First-principles data

## h-BN, interstitial C
r2SCAN+rVV10 with HSE06 band edges results
remark: a lower state may be missing; such peaks were too low in GaN
PL peak position for radiative electron capture by the 0 charge state: 2.83 eV

## W (space group Im-3m), in biaxial tension in (100), equal strains in the plane, free along its normal
GGA-PBEsol results
remark: not checked against measurements
ideal biaxial strength (first maximum of the true stress): 33.9 GPa
nominal equibiaxial strain at the stress maximum: 8.6 %

## P2O5-SiO2 glass with an atomic ratio Si:P of 8:1 (model composition Si32P4O74), reaction P-O + H2O → P-OH + H-O of one molecule with one P-O bond, at one 1.58 Å bond picked for a low transition state and for a low product, with the attacked P bonded to 4 O, and the leaving O to 1 P and 1 Si at an angle of 147° to the bond, at the transition state
r2SCAN+rVV10 results
remark: the glass is a bond-switching model; the highest of 2 saddles; the H passes by way of another atom; a higher saddle may lie on the way
partial-Hessian imaginary frequency (remaining host atoms fixed): 1096 cm-1
P–O distance for the scissile bond (attacked to departing atom): 1.58 Å
P···O separation of the attacked centre and the guest molecule's O: 2.01 Å
separation between the incoming molecule's O and the transferred H: 1.25 Å
O(leaving)–H(transferred) distance: 2.80 Å

## amorphous InGaZnO4 quenched at 270 K/ps, Ga atom (bonded to 4 O; 3.81 Å from the defect) at interstitial H (charge +1; as a hydroxyl; nearest metals Zn at 2.3 Å, Zn at 2.4 Å, Ga at 2.5 Å, Ga at 2.8 Å and In at 3.2 Å)
LAK on r2SCAN geometries results
remark: such values missed their lab check; a learned potential made the glass
⁷¹Ga quadrupole coupling constant (C_Q): -8.9 MHz

## gas-phase TaF5···SiH(CH3)3 adduct formed prior to ligand exchange to TaHF4 and SiF(CH3)3, singlet
r2SCAN-D4//ωB97X-D3(BJ) results
remark: not checked against measurements
enthalpy relative to the separated reactants at 298 K: -44.7 kJ/mol

## amorphous phase of In-Ga-Zn-O with 2:3:1 cation stoichiometry, Ga atom (with a share of the trapped electrons; neighbours O at 1.83, 1.87 and 1.90 Å; nearest metal Ga at 2.59 Å; 1.48 Å from the defect) at an O vacancy (charge 0; the missing O was bonded to 1 In and 2 Ga; nearest metals Ga at 1.5 Å, Ga at 1.5 Å, In at 2.3 Å, Ga at 2.7 Å and Ga at 3.5 Å)
HSE06 ΔSCF on r2SCAN geometries results
remark: not checked against measurements; a learned potential made the glass
ΔEB(Ga 2p) with respect to the pristine-film Ga average: -0.41 eV

## Ni2Si (space group Pnma), (101) surface, outer planes as cut: Si/Ni/Ni/Ni at depths of 0.0/0.3/0.6/0.7 Å, axes: 5.0 × 3.7 × 7.0 Å
rev-vdW-DF2 results
remark: not checked against measurements
work function Φ: 5.1 eV
measured: Ni2Si (Pnma): work function = 4.94 eV

## gas-phase reaction GeEt4 → GeEt3 + Et
a collision-limit estimate on ωB97M(2)//PBE0-D3(BJ) results
remark: not checked against measurements
log10 k∞ (s⁻¹), upper bound, 200 °C: -15.3
log10 k∞ (s⁻¹), upper bound, 300 °C: -9.0
log10 k∞ (s⁻¹), upper bound, 400 °C: -4.6

## gaseous Ru(CO)4(PMe3), name: tetracarbonyl(trimethylphosphine)ruthenium
binary-encounter-Bethe (BEB) theory on Hartree-Fock orbitals with an ωB97M-V threshold results
remark: not checked against measurements; Hartree-Fock's electronic state may differ from DFT's
total electron-impact ionization cross section at 50 eV: 24.3 Å²
total electron-impact ionization cross section at 70 eV: 26.5 Å²
total electron-impact ionization cross section at 100 eV: 26.5 Å²
total electron-impact ionization cross section at 200 eV: 22.0 Å²
total electron-impact ionization cross section at 500 eV: 13.3 Å²
total electron-impact ionization cross section at 1000 eV: 8.20 Å²

## gas-phase EI fragmentation RhCl(PF3) + e⁻ → [Rh(PF3)]⁺ + Cl + 2e⁻
B2GP-PLYP-D3(BJ)//ωB97X-D3(BJ) results
remark: not checked against measurements; a ground state's spin is unsure
thermodynamic energy threshold E_thr at 0 K: 10.95 eV

## gaseous BH(OH), name: hydrido(hydroxo)boron
PBE0-D3(BJ)//ωB97X-D3(BJ) results
remark: not checked against measurements
vertical ionization potential: 8.54 eV
adiabatic ionisation energy: 7.09 eV
adiabatic electron affinity EA_ad: -0.06 eV
VDE (anion): 0.22 eV

## clean Mo(110), reaction AlEt3 → AlEt2* + Et* (AlEt3 = triethylaluminium) at a full inhibitor layer of aniline (bound by aniline → C6H6N* + ½ H2; 2.6 per nm²), 1.54 nm² cell
r2SCAN+rVV10 results
remark: not checked against measurements; from a constrained structure, not a true saddle; the inhibitors move aside, over an unknown barrier; the true top may be higher
ΔETS (vs. separated reactants): 1.78 eV
activation barrier from the adsorbed state: 2.91 eV
TS energy on the inhibited surface relative to that on the uninhibited surface, each at its best site: 4.28 eV

## decomposition step of surface-bound cyclic C(CH3)CH2CH2CH2CH to cyclic C(CH3)CH2CH2CHCH plus adsorbed H on Ru(0001)
harmonic transition-state theory on RPBE//rev-vdW-DF2 results
log10 of the reverse reaction rate per site in s⁻¹ at unit coverages and 300 °C: 7.9
log10 of the probability of reaction per surface impingement from the gas at 300 °C: -8.4

## amorphous phase of In-Ga-Zn-O with 3:1:1 cation stoichiometry, In atom (bonded to 6 O at 2.14 to 2.30 Å), defect-free, quenched sample 2
r²SCAN results
remark: such values missed their lab check, which had only other elements; a learned potential made the glass
¹¹⁵In NMR quadrupolar coupling parameter C_Q: 162 MHz
EFG asymmetry parameter η: 0.29

## a-SiO2 (4.1 OH/nm²), reaction O-H* + Ru(EtCp)2 → O-Ru(EtCp)* + EtCpH (Ru(EtCp)2 = bis(ethylcyclopentadienyl)ruthenium) at a full inhibitor layer of HCOOH (bound by HCOOH + OH* → CHO2* + H2O; 4.1 per nm²), less one molecule per cell,, 1.45 nm² cell, gas at 10 Pa
transition-state theory on HSE06-D3(BJ)//r2SCAN+rVV10 results
remark: not checked against measurements; from a constrained structure, not a true saddle; one patch of a glass that a learned potential made; the slab has a lower form; with estimated vibrations
log10 of the net turnover frequency in s⁻¹ at 150 °C, neglecting competing reactions: -31.5
log10 of the net turnover frequency in s⁻¹ at 250 °C, neglecting competing reactions: -26.2
log10 of the net turnover frequency in s⁻¹ at 350 °C, neglecting competing reactions: -22.5

## hydroxylated monoclinic ZrO2(-111) with 4.5 bridging OH nm⁻², tricarbonyl(trimethylenemethane)ruthenium adsorbed on a full inhibitor layer of aniline (bound by aniline + OH* → C6H6N* + H2O; 2.3 per nm²), 1.33 nm² cell, gas at 10 Pa
transition-state theory on HSE06-D3(BJ)//r2SCAN+rVV10 results
remark: not checked against measurements; with estimated vibrations
log10 θeq of the intact molecule at 250 °C, neglecting reactions: -4.8